Calculated properties

Within MS-B86bl, monoclinic tantalum ditelluride in C2/m, No. 12 is found to have a DOS within ~0.4 eV of EF of 0.378 states/eV per atom.
InB3P2As2 in Amm2, No. 38 was studied in HSE06 (remark: doubtful: the average over energy may be far from the value at the Fermi level itself, and can even change the other way), where its DOS within ~0.4 eV of EF equals 0.011 states/eV per atom.
Within PBEsol, Nb incorporated on the vanadium sublattice in Sc2VRh5B2 in P4/mbm, No. 127 (substituted fraction x = 1/4) is found to have a DOS within ~0.4 eV of EF of 0.553 states/eV per atom, a spin polarisation of the electronic states near the Fermi level of 27.78 %, a total magnetic moment per cell of 2.962 Bohr magnetons and a largest on-site spin moment of 0.952 Bohr magnetons.
Pb substituting for Sn in SrLa2Sn2 in P4/mbm (1 in 12) was studied in r2SCAN+rVV10, where its DOS within ~0.4 eV of EF equals 0.653 states/eV per atom.
Within PBEsol, La4Ni3O8 in I4/mmm is found to have a DOS within ~0.4 eV of EF of 0.305 states/eV per atom, a spin polarisation of the electronic states near the Fermi level of -15.16 % and a largest on-site spin moment of 0.286 Bohr magnetons.
Ca2LaYIr2Zn2 in C2, No. 5 was studied in OFR2, where its DOS within ~0.4 eV of EF equals 0.629 states/eV per atom.
A neutral Hf vacancy (14-fold site) in Hf3ZrMn2 in P4/mmm, No. 123 (24-atom host supercell) was studied in r2SCAN, where its DOS within ~0.4 eV of EF equals 1.040 states/eV per atom, its spin polarisation of the electronic states near the Fermi level equals -16.32 %, its total magnetic moment per cell equals 23.07 Bohr magnetons and its largest on-site spin moment equals 3.330 Bohr magnetons.
A neutral O vacancy (site 2 of 2) in Mg2PtGaO6 in R3 (40-atom cell) was studied in r2SCAN+D3(BJ), where its DOS within ~0.4 eV of EF equals 0.368 states/eV per atom.